First-principles data

formula, space group, theory, "E_mix (ref. Cs2MgPbP2 and Cs2MgPbAs2, both P-4m2) [meV per atom]"
Cs2MgPbAsP, Pmm2, PET-MAD-S 1.6 (machine-learned potential), -3.545